## rhombohedral Sb2Te3 in R-3m, gap: HSE06, wavelength: 589, thickness: 500
r2SCAN+D4 with independent particles and HSE06's gap, at long wavelengths results
long-wavelength refractive index (IPA): 6.03
IPA birefringence Δn(0) in the static limit: 0.598
measured: refractive index = 9 (trigonal)

## FeRbTe2 in I-4m2
HSE06 results
magnetization M: 0.00 μB/atom